Relaxed structures from a DFT study of an As vacancy near the interface of pseudomorphic In0.5Ga0.5P on GaAs(001)

They can include metastable forms and reference structures, such as a clean host or a free molecule. Learned potentials proposed many of the starting structures, and made any amorphous part.

A periodic cell (As47Ga76In20P48, charge +3), relaxed in r2SCAN:
191
Lattice="11.3359 0 0 0 11.3359 0 0 0 33.8213" pbc="T T T"
Ga 2.831 2.831 0.621
Ga 8.502 2.834 0.619
Ga 2.835 8.502 0.619
Ga 8.502 8.502 0.621
Ga 0.003 0.003 0.655
Ga 5.668 -0.001 0.653
Ga 0 5.668 0.652
Ga 5.669 5.668 0.654
As 1.405 1.44 2.065
As 7.072 1.44 2.052
As 4.259 4.228 2.051
As 9.928 4.232 2.054
As 1.404 7.108 2.051
As 7.072 7.108 2.058
As 4.263 9.898 2.054
As 9.932 9.902 2.051
Ga 8.504 0.004 3.451
Ga 5.664 2.833 3.492
Ga 11.33 2.841 3.504
Ga 2.831 5.666 3.45
Ga 8.501 5.669 3.458
Ga 0.002 8.506 3.492
Ga 5.667 8.503 3.5
Ga 2.838 11.332 3.461
As 4.251 1.409 4.892
As 9.904 1.417 4.893
As 1.416 4.27 4.894
As 7.079 4.259 4.885
As 4.241 7.073 4.884
As 9.915 7.088 4.884
As 1.423 9.922 4.893
As 7.094 9.932 4.885
Ga 0.006 0.011 6.314
Ga 5.684 0.003 6.323
Ga 2.823 2.828 6.31
Ga 8.48 2.836 6.321
Ga 5.661 5.665 6.318
Ga 11.335 5.691 6.324
Ga 2.832 8.487 6.32
Ga 8.505 8.509 6.314
As 1.413 1.423 7.727
As 4.238 4.245 7.721
As 9.898 4.273 7.704
As 7.08 7.091 7.716
As 4.266 9.904 7.706
As 9.925 9.932 7.721
As 7.078 1.423 7.761
As 1.413 7.094 7.761
Ga 11.306 2.865 9.117
Ga 2.857 11.313 9.121
Ga 8.533 0.004 9.175
Ga 5.626 2.836 9.178
Ga 2.83 5.638 9.176
Ga 8.49 5.681 9.15
Ga 5.674 8.497 9.151
Ga 11.334 8.546 9.178
As 4.188 1.407 10.583
As 9.969 1.441 10.575
As 1.394 4.202 10.575
As 7.067 4.25 10.553
As 4.244 7.081 10.556
As 9.92 7.104 10.553
As 7.091 9.926 10.556
As 1.429 9.982 10.584
Ga 0.017 5.685 11.947
Ga 5.675 0.026 11.951
Ga 2.477 2.498 12.049
Ga 8.486 2.817 11.951
Ga 5.6 5.608 11.984
Ga 2.809 8.495 11.956
Ga 8.564 8.571 11.986
Ga 0.341 0.363 12.051
As 4.097 4.114 13.312
As 9.876 4.298 13.338
As 7.089 7.079 13.345
As 4.274 9.9 13.347
As 10.061 10.079 13.313
As 7.09 1.411 13.38
As 1.421 7.078 13.381
Ga 5.645 2.857 14.734
Ga 11.313 8.527 14.735
Ga 2.859 5.647 14.779
Ga 8.469 5.7 14.833
Ga 5.697 8.473 14.791
Ga 8.524 11.311 14.779
Ga 11.123 3.049 14.959
Ga 3.064 11.107 15.038
As 9.918 1.403 16.217
As 4.284 1.471 16.225
As 1.443 4.239 16.217
As 7.053 4.229 16.193
As 4.265 7.085 16.196
As 9.931 7.128 16.192
As 1.375 9.873 16.227
As 7.096 9.894 16.195
Ga 5.668 5.664 17.624
Ga 11.321 5.686 17.618
Ga 5.694 11.315 17.628
Ga 0.016 0.01 17.653
Ga 2.825 2.818 17.691
Ga 8.483 2.848 17.653
Ga 2.854 8.475 17.663
Ga 8.506 8.501 17.658
P 7.146 1.332 18.939
P 4.196 4.331 18.941
P 9.86 4.338 18.929
P 1.474 6.994 18.939
P 7.143 6.999 18.936
P 4.204 9.994 18.936
P 9.868 10.003 18.94
P 1.475 1.331 18.966
In 5.669 2.832 20.372
In 11.327 2.843 20.374
Ga 2.836 5.661 20.393
Ga 8.5 5.669 20.386
In 0.002 8.501 20.371
In 5.675 8.495 20.37
Ga 2.846 11.324 20.396
Ga 8.508 11.333 20.392
P 4.126 1.425 21.785
P 9.788 1.431 21.784
P 1.547 4.236 21.786
P 7.22 4.235 21.782
P 4.122 7.096 21.782
P 9.79 7.096 21.781
P 1.554 9.898 21.784
P 7.22 9.903 21.782
Ga 2.835 2.83 23.225
Ga 8.502 2.833 23.228
In 0.001 5.668 23.204
In 5.67 5.665 23.2
Ga 2.838 8.496 23.228
Ga 8.505 8.5 23.224
In 0.003 11.334 23.199
In 5.673 11.332 23.204
P 1.536 1.413 24.622
P 7.205 1.415 24.625
P 4.135 4.248 24.621
P 9.803 4.25 24.624
P 1.537 7.082 24.625
P 7.204 7.083 24.621
P 4.137 9.916 24.623
P 9.805 9.918 24.621
Ga 2.836 5.664 26.047
Ga 8.503 5.667 26.047
Ga 2.836 11.333 26.047
Ga 8.505 11.334 26.047
In 0.002 2.832 26.057
In 5.669 2.832 26.057
In 0.002 8.501 26.058
In 5.671 8.499 26.058
P 4.136 1.405 27.464
P 9.804 1.405 27.464
P 1.536 4.259 27.464
P 7.203 4.26 27.463
P 4.136 7.072 27.463
P 9.804 7.074 27.463
P 1.536 9.927 27.465
P 7.205 9.927 27.464
Ga 2.836 2.832 28.868
Ga 8.503 2.833 28.868
In 0.002 5.667 28.914
In 5.669 5.666 28.915
Ga 2.836 8.499 28.868
Ga 8.504 8.501 28.868
In 0.002 11.334 28.914
In 5.67 11.334 28.914
P 1.549 1.439 30.304
P 7.217 1.44 30.306
P 4.121 4.226 30.305
P 9.788 4.227 30.303
P 1.549 7.107 30.306
P 7.217 7.108 30.304
P 4.122 9.894 30.304
P 9.789 9.894 30.305
Ga 8.504 -0.001 31.706
In 0.001 2.833 31.742
In 5.668 2.833 31.746
Ga 2.835 5.666 31.706
Ga 8.503 5.667 31.705
In 0.001 8.502 31.746
In 5.67 8.501 31.745
Ga 2.835 11.334 31.703
P 4.189 1.327 33.149
P 9.861 1.33 33.149
P 1.476 4.338 33.149
P 7.145 4.34 33.149
P 4.192 6.996 33.149
P 9.858 6.997 33.149
P 1.479 10.009 33.149
P 7.146 10.007 33.149

A periodic cell (As47Ga76In20P48, charge +2, net moment 1 μB), relaxed in r2SCAN:
191
Lattice="11.3359 0 0 0 11.3359 0 0 0 33.8213" pbc="T T T"
Ga 2.831 2.85 0.628
Ga 8.499 2.85 0.627
Ga 2.832 8.518 0.627
Ga 8.499 8.518 0.628
Ga 5.665 0.016 0.658
Ga 11.333 0.019 0.665
Ga 5.665 5.685 0.662
Ga 11.333 5.684 0.658
As 1.401 1.464 2.072
As 7.068 1.458 2.062
As 4.256 4.251 2.066
As 9.925 4.252 2.063
As 1.4 7.126 2.062
As 7.069 7.128 2.068
As 4.259 9.918 2.064
As 9.923 9.919 2.067
Ga 2.834 0.024 3.461
Ga 8.495 0.026 3.461
Ga 5.666 2.857 3.499
Ga 11.333 2.869 3.508
Ga 2.83 5.695 3.46
Ga 8.503 5.695 3.462
Ga 5.667 8.53 3.506
Ga 11.334 8.526 3.499
As 4.246 1.438 4.901
As 9.908 1.44 4.897
As 1.411 4.306 4.911
As 7.086 4.286 4.895
As 4.238 7.11 4.9
As 9.911 7.111 4.904
As 1.417 9.953 4.896
As 7.083 9.96 4.91
Ga 5.664 0.036 6.336
Ga 11.33 0.029 6.315
Ga 2.824 2.865 6.305
Ga 8.502 2.87 6.313
Ga 0 5.728 6.346
Ga 5.669 5.703 6.31
Ga 2.832 8.538 6.321
Ga 8.505 8.54 6.323
As 1.413 1.446 7.725
As 7.102 1.448 7.747
As 4.24 4.287 7.717
As 9.918 4.286 7.735
As 7.08 7.124 7.728
As 4.235 9.957 7.75
As 9.924 9.959 7.749
As 1.398 7.18 7.779
Ga 11.308 2.831 9.135
Ga 5.677 2.887 9.121
Ga 2.842 5.731 9.126
Ga 8.505 5.717 9.143
Ga 5.664 8.538 9.146
Ga 2.779 0.008 9.169
Ga 8.527 0.032 9.186
Ga 0.007 8.63 9.249
As 4.272 1.407 10.54
As 1.371 4.302 10.525
As 7.064 4.303 10.543
As 9.942 1.455 10.618
As 4.231 7.142 10.566
As 9.927 7.126 10.571
As 7.084 9.943 10.568
As 1.357 10.117 10.743
Ga 3.081 3.12 11.716
Ga 8.481 2.889 11.944
Ga 5.705 0.033 12.002
Ga 5.683 5.737 11.962
Ga 11.307 5.691 12.003
Ga 2.778 8.542 11.972
Ga 8.532 8.556 11.983
Ga 0.065 0.385 12.354
As 7.137 1.411 13.391
As 9.94 4.207 13.38
As 4.285 4.298 13.418
As 1.423 7.075 13.392
As 7.137 7.085 13.389
As 4.267 9.908 13.365
As 9.946 9.984 13.403
Ga 0.06 2.459 14.431
Ga 5.705 2.805 14.765
Ga 8.526 5.624 14.832
Ga 5.676 8.449 14.805
Ga 11.308 8.482 14.764
Ga 2.778 5.625 14.852
Ga 8.492 11.287 14.873
Ga 3.045 11.085 15.071
As 1.343 4.032 16.045
As 4.284 1.449 16.23
As 9.959 1.409 16.169
As 7.074 4.208 16.213
As 4.247 7.057 16.21
As 9.935 7.075 16.209
As 7.058 9.85 16.234
As 1.365 9.839 16.25
Ga 0 5.55 17.531
Ga 2.785 2.819 17.633
Ga 8.524 2.806 17.625
Ga 5.661 5.634 17.627
Ga 5.677 11.287 17.649
Ga 11.314 11.33 17.635
Ga 2.843 8.437 17.68
Ga 8.503 8.459 17.666
P 1.471 1.302 18.941
P 7.157 1.306 18.925
P 4.177 4.294 18.921
P 9.868 4.294 18.923
P 1.457 6.908 18.893
P 7.136 6.964 18.943
P 4.187 9.966 18.95
P 9.863 9.967 18.94
In 5.664 2.8 20.348
In 0.003 8.439 20.335
In 11.333 2.803 20.366
Ga 2.828 5.626 20.376
Ga 8.505 5.632 20.376
In 5.669 8.467 20.373
Ga 2.826 11.305 20.391
Ga 8.503 11.302 20.386
P 4.119 1.402 21.777
P 9.784 1.403 21.781
P 1.542 4.208 21.783
P 7.21 4.205 21.77
P 4.11 7.064 21.774
P 9.786 7.066 21.774
P 1.538 9.858 21.765
P 7.213 9.88 21.783
Ga 2.833 2.809 23.219
Ga 8.496 2.809 23.218
In 5.666 5.64 23.191
In 11.334 5.643 23.199
Ga 2.83 8.473 23.217
Ga 8.503 8.476 23.218
In 5.666 11.313 23.2
In 11.334 11.3 23.188
P 1.528 1.391 24.614
P 7.197 1.398 24.623
P 4.13 4.23 24.62
P 9.795 4.23 24.62
P 1.529 7.065 24.623
P 7.197 7.064 24.616
P 4.126 9.897 24.618
P 9.797 9.897 24.621
Ga 2.832 5.652 26.043
Ga 8.498 5.653 26.042
Ga 2.83 11.319 26.042
Ga 8.499 11.32 26.044
In 5.666 2.819 26.057
In 11.334 2.815 26.05
In 5.666 8.486 26.052
In 11.334 8.487 26.058
P 4.128 1.395 27.463
P 9.797 1.396 27.464
P 1.527 4.25 27.462
P 7.197 4.253 27.465
P 4.129 7.064 27.464
P 9.796 7.063 27.464
P 1.529 9.92 27.466
P 7.196 9.919 27.464
Ga 2.83 2.828 28.866
Ga 8.5 2.829 28.867
In 5.666 5.664 28.916
In 11.334 5.662 28.915
Ga 2.832 8.497 28.868
Ga 8.499 8.497 28.867
In 5.666 11.331 28.915
In 11.334 11.331 28.916
P 1.542 1.443 30.308
P 7.21 1.443 30.308
P 4.114 4.227 30.307
P 9.782 4.227 30.308
P 1.542 7.11 30.308
P 7.21 7.111 30.308
P 4.114 9.895 30.309
P 9.782 9.895 30.308
Ga 2.831 0.006 31.708
Ga 8.5 0.006 31.707
In 5.666 2.841 31.749
In 11.335 2.84 31.749
Ga 2.832 5.674 31.707
Ga 8.499 5.674 31.707
In 5.667 8.508 31.75
In 11.335 8.51 31.751
P 4.184 1.34 33.155
P 9.854 1.34 33.156
P 1.473 4.351 33.155
P 7.14 4.352 33.156
P 4.186 7.007 33.155
P 9.853 7.008 33.155
P 1.472 10.022 33.158
P 7.141 10.019 33.155

A periodic cell (As47Ga76In20P48, charge -1), relaxed in r2SCAN:
191
Lattice="11.3359 0 0 0 11.3359 0 0 0 33.8213" pbc="T T T"
Ga 8.499 2.838 0.644
Ga 2.831 8.505 0.645
Ga 8.499 8.505 0.648
Ga 5.666 0.002 0.677
Ga 11.332 0.007 0.682
Ga 2.832 2.834 0.65
Ga 5.665 5.672 0.68
Ga 11.333 5.672 0.677
As 1.403 1.442 2.093
As 7.071 1.441 2.079
As 4.26 4.233 2.085
As 9.926 4.234 2.081
As 1.403 7.11 2.08
As 7.071 7.109 2.087
As 4.261 9.899 2.081
As 9.927 9.901 2.084
Ga 8.498 0.006 3.488
Ga 5.667 2.835 3.528
Ga 11.333 2.85 3.535
Ga 2.828 5.67 3.489
Ga 8.501 5.67 3.493
Ga 0 8.507 3.529
Ga 5.663 8.506 3.533
Ga 2.831 11.327 3.494
As 4.236 1.415 4.921
As 9.918 1.411 4.922
As 1.41 4.283 4.94
As 7.092 4.255 4.929
As 4.239 7.078 4.928
As 9.916 7.083 4.928
As 1.428 9.909 4.939
As 7.082 9.937 4.929
Ga 2.816 2.833 6.348
Ga 5.659 5.663 6.349
Ga 8.506 8.513 6.346
Ga 0.013 0.007 6.351
Ga 5.649 0.006 6.359
Ga 8.514 2.835 6.357
Ga 0.003 5.706 6.393
Ga 2.826 8.472 6.389
As 7.081 7.09 7.743
As 1.413 1.422 7.778
As 7.079 1.423 7.76
As 9.942 4.248 7.778
As 4.226 4.252 7.76
As 4.223 9.927 7.779
As 9.94 9.922 7.758
As 1.413 7.091 7.871
Ga 2.808 0.001 9.239
Ga 0.022 2.842 9.238
Ga 5.645 2.842 9.17
Ga 8.514 5.685 9.164
Ga 5.651 8.493 9.163
Ga 8.516 11.334 9.165
Ga 2.805 5.572 9.286
Ga 0.023 8.607 9.287
As 7.04 4.297 10.546
As 7.124 9.877 10.544
As 4.275 1.405 10.601
As 9.884 1.441 10.592
As 4.207 7.113 10.586
As 9.96 7.068 10.586
As 1.498 4.048 10.784
As 1.33 10.129 10.786
Ga 8.443 2.877 11.941
Ga 5.725 11.303 11.934
Ga 0.038 5.612 11.987
Ga 5.637 5.695 11.982
Ga 8.528 8.482 11.985
Ga 2.79 8.563 11.992
Ga 11.243 0.401 12.402
Ga 2.911 2.439 12.42
As 7.09 1.411 13.385
As 9.903 4.226 13.361
As 4.273 4.258 13.402
As 1.419 7.079 13.393
As 7.091 7.078 13.384
As 9.879 9.935 13.405
As 4.263 9.962 13.354
Ga 2.917 0.436 14.412
Ga 11.264 2.392 14.357
Ga 5.722 2.884 14.796
Ga 2.794 5.605 14.814
Ga 8.538 5.678 14.818
Ga 5.637 8.497 14.773
Ga 0.036 8.569 14.77
Ga 8.45 11.296 14.846
As 1.308 4.026 15.995
As 1.5 10.106 15.995
As 9.906 1.415 16.178
As 4.297 1.479 16.186
As 7.111 4.27 16.224
As 4.225 7.092 16.179
As 9.97 7.128 16.184
As 7.035 9.862 16.227
Ga 0.017 5.579 17.481
Ga 2.817 8.596 17.51
Ga 0.024 11.328 17.526
Ga 2.8 2.848 17.556
Ga 8.522 2.844 17.621
Ga 5.654 5.687 17.592
Ga 8.515 8.488 17.628
Ga 5.649 11.333 17.59
P 1.474 7.001 18.803
P 1.47 1.334 18.894
P 7.144 1.334 18.905
P 4.171 4.336 18.889
P 9.883 4.335 18.91
P 7.139 7.002 18.925
P 4.175 10.012 18.911
P 9.885 10.005 18.893
Ga 2.815 0.008 20.34
Ga 8.515 0.001 20.331
In 0.013 2.83 20.32
In 5.653 2.836 20.304
Ga 2.828 5.7 20.298
Ga 8.507 5.664 20.343
In 0.007 8.466 20.277
In 5.659 8.513 20.319
P 7.209 4.231 21.748
P 1.552 4.259 21.738
P 4.112 7.104 21.747
P 1.535 9.887 21.738
P 7.218 9.912 21.749
P 4.113 1.435 21.753
P 9.792 1.434 21.755
P 9.792 7.1 21.751
In 5.667 0.006 23.158
Ga 2.832 2.849 23.176
Ga 8.497 2.833 23.183
In 0 5.668 23.161
In 5.663 5.669 23.153
Ga 2.828 8.505 23.182
Ga 8.501 8.505 23.18
In 11.334 11.325 23.154
P 1.531 1.42 24.59
P 7.198 1.419 24.605
P 4.132 4.256 24.603
P 9.798 4.253 24.6
P 1.531 7.088 24.605
P 7.198 7.087 24.596
P 4.131 9.922 24.598
P 9.798 9.92 24.604
Ga 2.831 0.006 26.015
Ga 8.498 0.002 26.021
In 5.665 2.838 26.034
In 11.333 2.832 26.028
Ga 2.831 5.672 26.021
Ga 8.498 5.67 26.017
In 5.665 8.504 26.029
In 11.333 8.504 26.035
P 4.13 1.408 27.453
P 9.799 1.408 27.454
P 1.53 4.263 27.452
P 7.199 4.266 27.454
P 4.132 7.077 27.455
P 9.798 7.075 27.454
P 1.532 9.936 27.452
P 7.197 9.932 27.454
In 5.664 0.003 28.907
In 11.334 0.003 28.907
Ga 2.83 2.837 28.857
Ga 8.499 2.837 28.857
In 5.665 5.671 28.907
In 11.333 5.67 28.906
Ga 2.831 8.506 28.857
Ga 8.498 8.504 28.857
P 1.545 1.446 30.306
P 7.212 1.446 30.306
P 4.117 4.228 30.305
P 9.785 4.228 30.307
P 1.544 7.114 30.306
P 7.213 7.114 30.306
P 4.116 9.896 30.307
P 9.785 9.896 30.305
Ga 2.83 0.003 31.712
Ga 8.499 0.003 31.71
Ga 2.831 5.67 31.711
Ga 8.499 5.671 31.711
In 5.664 2.837 31.756
In 11.333 2.837 31.757
In 5.665 8.505 31.756
In 11.333 8.506 31.757
P 4.187 1.329 33.163
P 9.855 1.331 33.162
P 1.476 4.342 33.164
P 7.142 4.345 33.162
P 4.187 6.998 33.162
P 9.854 6.998 33.162
P 1.474 10.014 33.164
P 7.144 10.011 33.162

A periodic cell (As47Ga76In20P48, charge -4, net moment 1 μB), relaxed in r2SCAN:
191
Lattice="11.3359 0 0 0 11.3359 0 0 0 33.8213" pbc="T T T"
Ga 2.822 2.825 0.636
Ga 8.494 2.83 0.639
Ga 2.826 8.497 0.639
Ga 8.493 8.496 0.636
Ga 5.657 5.659 0.67
Ga 11.327 5.663 0.671
Ga 5.662 11.328 0.671
Ga 11.328 11.329 0.668
As 1.392 1.428 2.07
As 7.064 1.431 2.071
As 4.249 4.218 2.067
As 9.919 4.224 2.072
As 1.395 7.099 2.071
As 7.061 7.097 2.067
As 4.254 9.889 2.072
As 9.922 9.891 2.068
Ga 5.649 2.819 3.519
Ga 11.319 2.821 3.52
Ga 2.817 5.652 3.478
Ga 8.48 5.655 3.479
Ga 5.652 8.482 3.52
Ga 11.325 8.496 3.519
Ga 2.819 11.323 3.478
Ga 8.495 11.328 3.478
As 4.223 1.397 4.907
As 9.897 1.401 4.915
As 1.407 4.237 4.906
As 7.062 4.246 4.908
As 4.231 7.052 4.909
As 9.897 7.066 4.898
As 1.412 9.913 4.913
As 7.076 9.913 4.897
Ga 8.465 2.818 6.347
Ga 11.309 5.646 6.333
Ga 2.815 8.469 6.346
Ga 8.485 8.487 6.333
Ga 5.645 11.312 6.334
Ga 0.007 0.009 6.353
Ga 2.814 2.816 6.362
Ga 5.626 5.628 6.367
As 7.024 1.412 7.743
As 9.889 4.235 7.736
As 1.406 7.03 7.739
As 7.061 7.065 7.737
As 4.235 9.89 7.736
As 9.909 9.91 7.723
As 1.407 1.412 7.78
As 4.217 4.218 7.789
Ga 11.331 8.473 9.132
Ga 8.472 11.335 9.135
Ga 2.906 0.026 9.215
Ga 0.025 2.91 9.215
Ga 8.463 5.64 9.177
Ga 5.638 8.466 9.177
Ga 5.555 2.727 9.263
Ga 2.724 5.561 9.26
As 9.889 1.417 10.512
As 9.899 7.084 10.548
As 1.413 9.884 10.509
As 7.079 9.9 10.549
As 7.029 4.223 10.576
As 4.224 7.034 10.575
As 1.491 4.077 10.749
As 4.072 1.493 10.754
Ga 5.633 0.032 11.893
Ga 0.056 0.051 11.899
Ga 0.032 5.636 11.891
Ga 8.5 2.832 11.975
Ga 2.831 8.5 11.975
Ga 8.496 8.498 11.981
Ga 5.568 5.57 12.064
As 4.063 4.082 13.274
As 9.938 9.951 13.337
Ga 1.36 1.347 13.437
As 7.07 1.414 13.378
As 9.892 4.323 13.367
As 1.424 7.061 13.379
As 7.068 7.055 13.365
As 4.307 9.906 13.369
Ga 2.934 0.081 14.723
Ga 0.085 2.943 14.672
Ga 5.632 2.924 14.71
Ga 0.034 8.538 14.74
Ga 8.539 0.038 14.78
Ga 2.925 5.635 14.753
Ga 8.5 5.701 14.803
Ga 5.701 8.501 14.761
As 4.333 1.462 16.22
As 9.988 1.504 16.156
As 7.09 4.241 16.202
As 1.426 4.298 16.218
As 4.278 7.126 16.206
As 9.957 7.139 16.197
As 1.467 9.947 16.162
As 7.107 9.924 16.195
Ga 0.032 0.032 17.544
Ga 5.715 0.035 17.6
Ga 2.852 2.852 17.591
Ga 8.539 2.851 17.604
Ga 0.035 5.714 17.602
Ga 5.688 5.687 17.583
Ga 2.851 8.537 17.609
Ga 8.529 8.529 17.616
P 1.494 1.352 18.921
P 7.187 1.356 18.946
P 4.212 4.354 18.928
P 9.888 4.364 18.93
P 1.499 7.043 18.95
P 7.163 7.022 18.931
P 4.222 10.031 18.929
P 9.897 10.037 18.917
Ga 2.855 0.024 20.347
In 0.024 2.854 20.323
In 5.689 2.854 20.325
In 0.019 8.539 20.337
In 5.686 8.522 20.329
Ga 8.54 0.022 20.358
Ga 2.856 5.689 20.352
Ga 8.523 5.687 20.352
P 4.14 1.452 21.775
P 9.818 1.453 21.783
P 1.568 4.254 21.776
P 7.235 4.254 21.777
P 4.141 7.118 21.779
P 9.807 7.122 21.775
P 1.571 9.931 21.782
P 7.24 9.922 21.773
In 0.021 0.019 23.184
In 5.684 0.012 23.171
Ga 8.519 2.849 23.198
Ga 2.851 2.85 23.197
In 0.014 5.682 23.172
In 5.684 5.682 23.177
Ga 2.851 8.517 23.199
Ga 8.517 8.517 23.199
P 1.552 1.436 24.623
P 7.214 1.43 24.617
P 4.149 4.263 24.619
P 9.817 4.263 24.618
P 1.546 7.099 24.617
P 7.215 7.1 24.619
P 4.15 9.93 24.618
P 9.817 9.93 24.619
Ga 2.847 0.01 26.032
Ga 8.513 0.01 26.03
In 0.009 2.845 26.047
In 5.677 2.841 26.046
Ga 2.844 5.678 26.03
Ga 8.512 5.678 26.031
In 0.009 8.51 26.047
In 5.678 8.51 26.047
P 4.142 1.413 27.469
P 9.809 1.413 27.466
P 1.542 4.272 27.467
P 7.21 4.271 27.466
P 4.141 7.08 27.467
P 9.809 7.081 27.468
P 1.543 9.939 27.466
P 7.211 9.94 27.466
In 0.004 0.003 28.916
In 5.672 0.003 28.918
Ga 2.838 2.84 28.867
Ga 8.505 2.838 28.865
In 0.003 5.671 28.917
In 5.671 5.67 28.917
Ga 2.837 8.506 28.865
Ga 8.506 8.507 28.866
P 1.549 1.446 30.31
P 7.217 1.446 30.31
P 4.122 4.227 30.313
P 9.789 4.227 30.31
P 1.548 7.114 30.31
P 7.216 7.114 30.309
P 4.122 9.894 30.31
P 9.79 9.896 30.311
Ga 8.498 0 31.712
Ga 2.829 5.667 31.713
Ga 8.499 5.667 31.712
Ga 2.832 11.334 31.711
In 5.663 2.829 31.764
In 11.332 2.832 31.762
In 5.664 8.499 31.763
In 11.332 8.498 31.763
P 4.183 1.319 33.159
P 9.851 1.323 33.157
P 1.472 4.34 33.157
P 7.141 4.339 33.156
P 4.183 6.99 33.157
P 9.851 6.989 33.157
P 1.474 10.007 33.155
P 7.142 10.008 33.156

A periodic cell (As47Ga76In20P48, charge -4, net moment 1 μB), relaxed in r2SCAN:
191
Lattice="11.3359 0 0 0 11.3359 0 0 0 33.8213" pbc="T T T"
Ga 2.824 2.864 0.629
Ga 8.491 2.861 0.633
Ga 2.823 8.529 0.633
Ga 8.492 8.531 0.63
Ga 5.657 0.025 0.666
Ga 11.323 0.025 0.665
Ga 5.656 5.692 0.666
Ga 11.325 5.694 0.665
As 1.386 1.473 2.061
As 7.057 1.469 2.07
As 4.245 4.261 2.072
As 9.914 4.261 2.07
As 1.389 7.137 2.07
As 7.056 7.138 2.066
As 4.245 9.929 2.071
As 9.913 9.928 2.072
Ga 2.817 0.044 3.465
Ga 8.49 0.039 3.476
Ga 5.654 2.87 3.515
Ga 11.323 2.871 3.513
Ga 2.821 5.707 3.476
Ga 8.489 5.708 3.47
Ga 5.655 8.538 3.513
Ga 11.323 8.539 3.515
As 4.219 1.453 4.904
As 9.898 1.452 4.909
As 1.403 4.298 4.907
As 7.072 4.302 4.904
As 4.228 7.122 4.91
As 9.894 7.118 4.907
As 1.402 9.977 4.902
As 7.069 9.968 4.907
Ga 5.637 0.043 6.336
Ga 11.32 0.048 6.348
Ga 2.811 2.877 6.345
Ga 8.485 2.881 6.338
Ga 5.648 5.71 6.341
Ga 11.316 5.711 6.341
Ga 8.485 8.548 6.338
Ga 2.815 8.559 6.333
As 7.044 1.469 7.73
As 4.225 4.3 7.749
As 7.061 7.133 7.745
As 1.39 7.152 7.732
As 9.894 9.968 7.749
As 1.399 1.46 7.761
As 9.903 4.29 7.75
As 4.223 9.97 7.759
Ga 2.809 0.046 9.224
Ga 8.458 0.057 9.166
Ga 5.63 2.871 9.189
Ga 11.316 2.874 9.204
Ga 2.798 5.733 9.167
Ga 8.479 5.713 9.181
Ga 5.642 8.548 9.185
Ga 11.32 8.563 9.191
As 4.204 1.495 10.626
As 9.849 1.464 10.566
As 1.389 4.338 10.566
As 7.052 4.293 10.575
As 4.218 7.141 10.591
As 9.894 7.139 10.576
As 1.358 9.986 10.628
As 7.048 9.969 10.59
Ga 5.633 0.054 12.033
Ga 8.522 2.946 12.04
Ga 5.651 5.714 12.009
Ga 11.236 5.661 12.035
Ga 2.792 8.55 12.038
Ga 8.469 8.533 12.014
Ga 11.251 0.114 12.079
Ga 2.739 2.931 12.079
Ga 1.461 1.387 13.405
As 7.118 1.428 13.412
As 4.256 4.313 13.414
As 1.413 7.058 13.412
As 7.099 7.079 13.413
As 9.871 9.929 13.415
As 10.082 4.103 13.491
As 4.201 9.982 13.458
Ga 8.59 5.582 14.749
Ga 5.667 2.835 14.787
Ga 0.001 8.506 14.788
Ga 5.661 8.51 14.795
Ga 8.57 0.064 14.921
Ga 2.772 5.6 14.92
Ga 2.756 0.081 14.954
As 10.145 1.558 16.046
As 1.288 4.003 16.038
As 7.12 4.204 16.209
As 4.268 7.087 16.224
As 9.957 7.057 16.209
As 7.092 9.888 16.223
As 4.309 1.44 16.289
As 1.401 9.854 16.288
Ga 8.608 2.734 17.545
Ga 0.089 5.546 17.51
Ga 11.271 0.026 17.562
Ga 2.802 2.892 17.592
Ga 5.696 5.639 17.591
Ga 8.526 8.465 17.623
Ga 5.708 11.32 17.637
Ga 2.837 8.454 17.668
P 1.484 1.309 18.918
P 7.195 1.31 18.944
P 4.218 4.32 18.946
P 9.883 4.303 18.903
P 1.479 6.929 18.938
P 7.157 6.973 18.941
P 9.87 9.972 18.945
P 4.203 9.984 18.952
In 0.011 2.805 20.31
In 5.692 2.803 20.317
Ga 8.53 5.624 20.337
In 0.013 8.457 20.316
In 5.678 8.475 20.337
Ga 2.851 5.635 20.366
Ga 2.827 11.326 20.351
Ga 8.52 11.301 20.369
P 4.129 1.413 21.776
P 9.804 1.41 21.785
P 1.552 4.203 21.784
P 7.229 4.209 21.777
P 4.127 7.077 21.79
P 9.794 7.069 21.777
P 1.549 9.873 21.774
P 7.219 9.877 21.792
Ga 2.839 2.807 23.199
Ga 8.51 2.808 23.199
In 0.004 5.639 23.171
In 5.677 5.638 23.171
Ga 2.835 8.482 23.2
Ga 8.507 8.47 23.199
In 0.006 11.306 23.173
In 5.665 11.313 23.174
P 1.533 1.393 24.624
P 7.198 1.397 24.622
P 4.132 4.23 24.621
P 9.801 4.23 24.625
P 1.529 7.065 24.622
P 7.199 7.061 24.625
P 4.129 9.9 24.626
P 9.799 9.896 24.622
In 5.665 2.816 26.045
In 11.334 2.813 26.044
Ga 8.5 5.649 26.032
Ga 2.832 5.652 26.028
In 5.664 8.483 26.043
In 11.332 8.483 26.045
Ga 2.83 11.319 26.034
Ga 8.498 11.318 26.028
P 4.123 1.394 27.469
P 9.79 1.392 27.467
P 1.525 4.252 27.466
P 7.191 4.252 27.469
P 4.122 7.062 27.467
P 9.791 7.061 27.469
P 1.523 9.919 27.469
P 7.191 9.919 27.467
Ga 2.827 2.831 28.865
Ga 8.495 2.829 28.863
In 5.66 5.663 28.914
In 11.328 5.661 28.914
Ga 2.827 8.498 28.864
Ga 8.494 8.498 28.864
In 5.66 11.33 28.914
In 11.327 11.33 28.915
P 1.531 1.446 30.311
P 7.2 1.445 30.31
P 4.105 4.227 30.313
P 9.773 4.226 30.312
P 1.532 7.114 30.31
P 7.199 7.113 30.311
P 4.105 9.894 30.313
P 9.772 9.894 30.313
Ga 2.823 0.011 31.71
Ga 8.49 0.011 31.709
Ga 2.823 5.68 31.709
Ga 8.492 5.679 31.71
In 5.657 2.842 31.759
In 11.325 2.843 31.761
In 5.657 8.511 31.76
In 11.325 8.51 31.759
P 4.172 1.341 33.159
P 9.838 1.341 33.158
P 1.46 4.361 33.156
P 7.128 4.358 33.156
P 4.171 7.009 33.159
P 9.84 7.009 33.159
P 1.46 10.026 33.156
P 7.128 10.027 33.157
